Computed values

compound	symmetry	method	result
SnIn$_5$Y$_6$	Immm	r2SCAN meta-GGA	elastic constant (C11) 100 GPa; elastic constant (C12) 57.4 GPa; elastic constant (C13) 25.3 GPa; elastic constant (C22) 66.8 GPa; elastic constant (C23) 56.6 GPa; elastic constant (C33) 101 GPa
Ba2Cd2Sb3	C2/m	r2SCAN+rVV10	elastic constant (C44) 31.6 GPa; elastic constant (C55) 26.0 GPa; elastic constant (C66) 18.9 GPa; elastic constant (C15) -7.8 GPa; elastic constant (C25) 2.7 GPa; elastic constant (C35) -3.4 GPa
AlZr$_6$O	R-3	r2SCAN meta-GGA	elastic constant (C15) -14.6 GPa
ytterbium selenite fluoride	P2$_1$/c	r2SCAN meta-GGA	elastic constant (C44) 45.7 GPa; elastic constant (C55) 36.9 GPa; elastic constant (C66) 43.7 GPa; elastic constant (C15) -10.9 GPa; elastic constant (C25) -13.7 GPa; elastic constant (C35) -11.8 GPa
SrCo$_2$P$_2$O$_8$	P-1	r2SCAN+U	elastic constant (C44) 55.2 GPa; elastic constant (C55) 43.6 GPa; elastic constant (C66) 47.4 GPa; elastic constant (C14) 11.0 GPa; elastic constant (C15) 17.6 GPa; elastic constant (C16) 3.9 GPa
ZrHf$_2$Sr$_3$As$_6$	C2/m	r2SCAN meta-GGA	elastic constant (C44) 61.6 GPa; elastic constant (C55) 61.3 GPa; elastic constant (C66) 50.0 GPa; elastic constant (C15) -20.7 GPa; elastic constant (C25) 20.7 GPa; elastic constant (C35) 0.1 GPa
C$_{14}$H$_{28}$Cu$_2$O$_{20}$	P-1	r2SCAN+rVV10	elastic constant (C45) -1.4 GPa; elastic constant (C46) 2.7 GPa; elastic constant (C56) -2.6 GPa
GaTeF	Pm	r2SCAN+rVV10	elastic constant (C46) -1.6 GPa
TiIr4Zn2Sn	P4/mmm	r2SCAN meta-GGA	elastic constant (C11) 345 GPa; elastic constant (C12) 141 GPa; elastic constant (C13) 222 GPa; elastic constant (C33) 244 GPa; elastic constant (C44) 118 GPa; elastic constant (C66) 111 GPa
Hf2CrMn3	R-3m	r2SCAN meta-GGA	elastic constant (C11) 219 GPa; elastic constant (C12) 20.3 GPa; elastic constant (C13) 19.8 GPa; elastic constant (C33) 191 GPa; elastic constant (C44) 76.7 GPa; elastic constant (C14) 2.9 GPa
Al$_2$Rh$_2$La	P4/nmm	r2SCAN meta-GGA	elastic constant (C11) 174 GPa; elastic constant (C12) 89.7 GPa; elastic constant (C13) 94.8 GPa; elastic constant (C33) 168 GPa; elastic constant (C44) 29.5 GPa; elastic constant (C66) 37.9 GPa
AuAgPd$_6$	P4/mmm	r2SCAN meta-GGA	elastic constant (C11) 203 GPa; elastic constant (C12) 150 GPa; elastic constant (C13) 147 GPa; elastic constant (C33) 203 GPa; elastic constant (C44) 73.0 GPa; elastic constant (C66) 77.5 GPa
TaNb2Pt3	Pmma	r2SCAN meta-GGA	elastic constant (C11) 467 GPa; elastic constant (C12) 123 GPa; elastic constant (C13) 166 GPa; elastic constant (C22) 484 GPa; elastic constant (C23) 147 GPa; elastic constant (C33) 456 GPa
Zn$_6$Hf$_5$Sc	Immm	r2SCAN meta-GGA	elastic constant (C44) 86.5 GPa; elastic constant (C55) 23.0 GPa; elastic constant (C66) 86.7 GPa
Rh$_3$NiSc$_2$	R-3m	r2SCAN meta-GGA	elastic constant (C11) 301 GPa; elastic constant (C12) 132 GPa; elastic constant (C13) 115 GPa; elastic constant (C33) 304 GPa; elastic constant (C44) 60.5 GPa; elastic constant (C14) 16.2 GPa
Ga$_5$ZnAg$_4$	C2/m	r2SCAN meta-GGA	elastic constant (C11) 114 GPa; elastic constant (C12) 59.9 GPa; elastic constant (C13) 53.1 GPa; elastic constant (C22) 76.3 GPa; elastic constant (C23) 64.7 GPa; elastic constant (C33) 128 GPa